First-principles data

Task: estimate the ωB97M-V//ωB97X-D3(BJ) result for the RhCl(PF3)2···(CH3)3CNH2 reactant complex on the gas-phase protonolysis pathway to Rh((CH3)3CNH)(PF3)2 + HCl (calculated as a singlet) (remark: not checked against measurements).
Answer: relative enthalpy ΔH at 298 K (isolated reactants taken as zero) -169.3 kJ/mol

Task: estimate the r2SCAN-D4//ωB97X-D3(BJ) result for the post-reaction complex for the gas-phase ligand metathesis AlF<sub>3</sub> + BBr<sub>3</sub> → AlBrF<sub>2</sub> + BBr<sub>2</sub>F (singlet) (remark: not checked against measurements).
Answer: relative enthalpy ΔH at 298 K (isolated reactants taken as zero) -127.9 kJ/mol

Task: estimate the PW6B95-D3(BJ)//ωB97X-D3(BJ) (ωB97X-V for some structures) result for the post-reaction complex for the gas-phase ligand metathesis RuHF<sub>4</sub> + SiH<sub>4</sub> → RuH<sub>2</sub>F<sub>3</sub> + SiH<sub>3</sub>F (quartet) (remark: not checked against measurements).
Answer: relative enthalpy ΔH at 298 K (isolated reactants taken as zero) -30.9 kJ/mol

Q: What does r2SCAN-D4//ωB97X-D3(BJ) give for the reactant complex of the gas-phase ligand exchange Sc(Me-amd)Cp2 + AlH3 → ScHCp2 + AlH2(Me-amd) (singlet; Me-amd: N,N'-dimethylacetamidinate) (remark: not checked against measurements)?
A: The relative enthalpy ΔH at 298 K (isolated reactants taken as zero) is -102.1 kJ/mol.

Q: What does r2SCAN-D4//ωB97X-D3(BJ) give for the reactant complex of the gas-phase oxidative addition CoCl2 + CH4 → CoH(CH3)Cl2 (quartet) (remark: not checked against measurements)?
A: The relative enthalpy ΔH at 298 K (isolated reactants taken as zero) is -7.9 kJ/mol.

Task: estimate the r2SCAN-D4//ωB97X-D3(BJ) result for the reactant complex of the gas-phase ligand exchange IrCl3 + SiH3N(CH3)2 → Ir(N(CH3)2)Cl2 + SiH3Cl (triplet) (remark: not checked against measurements; strong spin-orbit coupling is left out).
Answer: relative enthalpy ΔH at 298 K (isolated reactants taken as zero) -177.5 kJ/mol

Task: estimate the r2SCAN-D4//ωB97X-D3(BJ) result for the product complex of the gas-phase ligand exchange Ti(CH3CH(CH3)O)4 + Al(CH3)3 → Ti(CH3CH(CH3)O)3(CH3) + Al(CH3CH(CH3)O)(CH3)2 (singlet) (remark: not checked against measurements).
Answer: relative enthalpy ΔH at 298 K (isolated reactants taken as zero) -163.3 kJ/mol

Task: estimate the PBE0-D3(BJ)//ωB97X-D3(BJ) result for an intermediate of the gas-phase oxidative addition RuCl2(CO)2 + N2H4 → Ru(NH2)2Cl2(CO)2 (singlet, with both the old and the new bonds) (remark: not checked against measurements).
Answer: relative enthalpy ΔH at 298 K (isolated reactants taken as zero) -191.6 kJ/mol

Q: What does ωB97M-V//ωB97X-D3(BJ) give for the reactant complex of the gas-phase abstraction Rh(EtCp)(CO)2 + Br → Rh(cyclo[C(CHCH3)CHCHCHCH])(CO)2 + HBr (doublet) (remark: not checked against measurements)?
A: The relative enthalpy ΔH at 298 K (isolated reactants taken as zero) is -110.3 kJ/mol.

Task: estimate the r2SCAN-D4//ωB97X-D3(BJ) result for the reactant complex of the gas-phase abstraction Rh(Me-amd)(CO)2 + NH2 → Rh(CH3NC(CH3)NCH2)(CO)2 + NH3 (doublet; Me-amd: N,N'-dimethylacetamidinate) (remark: not checked against measurements).
Answer: relative enthalpy ΔH at 298 K (isolated reactants taken as zero) -40.0 kJ/mol

Task: estimate the PBE0-D3(BJ)//ωB97X-D3(BJ) result for the product complex of the gas-phase reaction Ta(N(CH3)2)5 + SiH3OH → Ta(N(CH3)2)4(OSiH3) + HN(CH3)2 (singlet; second reactant: a molecular model of a lone silanol, in its smallest model; surface modeled: silica) (remark: not checked against measurements).
Answer: relative enthalpy ΔH at 298 K (isolated reactants taken as zero) -129.8 kJ/mol

Q: What does PBE0-D3(BJ)//ωB97X-D3(BJ) give for the reactant complex of the gas-phase oxidative addition Ru(CH2CHCH2)2 + H2O → RuH(CH2CHCH2)2(OH) (singlet) (remark: not checked against measurements)?
A: The relative enthalpy ΔH at 298 K (isolated reactants taken as zero) is -53.0 kJ/mol.